tetragonal Cu2BaAs2 (space group I4/mmm), under 20 GPa pressure by LDA+SOC -> mean density of states in a window of roughly ±0.2 eV centred on EF 0.273 states/eV per atom
W3GeSi5 (space group Cm) by DFT (PBE) (remark: doubtful) -> mean density of states in a window of roughly ±0.2 eV centred on EF 0.116 states/eV per atom